PBE0 run on Al2Ga2In3P7 (Imm2, #44) finished: calculated smallest direct gap = 2.989 eV
HSE06 hybrid DFT run on CaGe2O5 (P-1), +1% biaxial strain in the (100) plane finished: calculated smallest direct gap = 4.459 eV, E_strained − E_unstrained = 2.139 meV per atom, mean in-plane stress (negative in compression) = 2.961 GPa
evGW0@r2SCAN run on Li3O4Re (I-42m, #121), at a pressure of 5 GPa finished: calculated smallest direct gap = 2.723 eV
GW (G0W0 from HSE06) run on BSe (P-3m1, #164) finished: calculated smallest direct gap = 4.541 eV
rSCAN run on AsBe2CaP (I4mm, #107), at the lattice parameters of SrBe2PAs finished: calculated smallest direct gap = 1.146 eV
HISS+SOC run on BiNaOTe (P4/nmm, #129) finished: calculated smallest direct gap = 0.971 eV, hole conductivity effective mass (directional harmonic mean) = 0.482 m₀
r2SCAN+D3(BJ) run on AuIS2 (C2221, #20) finished: calculated smallest direct gap = 0.843 eV
DFT (PBEsol) run on AlGa2N4Sc (P-4m2, #115) finished: calculated smallest direct gap = 2.515 eV